Computed values

| formula | space group | theory | net magnetic moment [μB per atom] |
|---|---|---|---|
| F2 H6 Li3 O6 Sb1 | R-3m, No. 166 | r2SCAN+rVV10 | 0.00 |
| Al2 Mg1 N4 Sn1 | I-4, No. 82 | DFT-r2SCAN | 0.00 |
| CdZrO3 (cadmium zirconate) | Pnma, No. 62 | DFT-r2SCAN | 0.00 |
| Ga3 La5 O18 Ti3 | C2/m, No. 12 | DFT-HSE06 | 0.00 |